{"formula": "InGaZnO₄ in the amorphous state", "case": "O atom (bonded to 2 Ga and 1 Zn; 3.71 Å from the defect) at an O vacancy (charge 0; the missing O was bonded to 2 Ga and 1 Zn; nearest metals Ga at 1.6 Å, Ga at 1.6 Å, Zn at 2.0 Å, Zn at 3.8 Å and In at 3.8 Å)", "xc": "r²SCAN", "remark": "not checked against measurements; a learned potential made the glass; with the core hole its sign may differ", "O 1s binding energy shift in the initial-state approximation, relative to the O mean in the pristine film [eV]": 0.31, "initial-state ΔBE(O 1s) vs. the same atom without the defect [eV]": 0.01}